Simulation summary

formula & symmetry & system & method & work function [eV] \\
\hline
Ca$_{3}$Cu$_{2}$O$_{5}$ (010) surface & Immm & t$_{film}$ = 7.6 Å & optPBE-vdW & 4.35 \\